When MnPb2 (I4/mcm) (+3% shear strain between [110] and [001]) is calculated with r2SCAN meta-GGA (remark: without LO-TO splitting), the highest zone-center phonon is 160 cm-1. We ran DFT (PBEsol) on CdGeSe4Zn (I-4) (uniaxial ε_[100] = +2.4%, ε_⊥ = 0) (remark: without LO-TO splitting) and found that its highest zone-center phonon is 271 cm-1. When SnGe7Pb4 (P3m1) is calculated with r2SCAN meta-GGA (remark: without LO-TO splitting), the highest zone-center phonon is 242 cm-1. When Cl2FOP (P21/c) is calculated with MACE-MPA-0+D3(BJ) (machine-learned potential) (remark: without LO-TO splitting), the highest zone-center phonon is 1242 cm-1. When C4NbSiTi2 (P3m1) is calculated with DFT (PBEsol) (remark: without LO-TO splitting), the highest zone-center phonon is 747 cm-1. When BrCdHO (P63mc) is calculated with DFT (PBEsol) (remark: without LO-TO splitting), the highest zone-center phonon is 3544 cm-1. When Cd7S2Se2Te3 (R3m) is calculated with PET-OMat-S+D3(BJ) (machine-learned potential) (remark: without LO-TO splitting), the highest zone-center phonon is 269 cm-1. We ran PET-OMAD-S (machine-learned potential) on LiTlO2 (P3m1) (remark: without LO-TO splitting) and found that its highest zone-center phonon is 547 cm-1.